| compound | space group | functional | volumetric mass density [g/cc] | average nearest-neighbor distance [angstrom] | cell length a [angstrom] | cell parameter along the c axis [angstrom] | mean separation ⟨d⟩ between tantalum and its 4 closest neighbors [angstrom] |
|---|---|---|---|---|---|---|---|
| TaSiC₂ | P6₃mc | DFT (PBEsol) | 7.965 | 1.955 | 3.189 | 11.03 | 2.067 |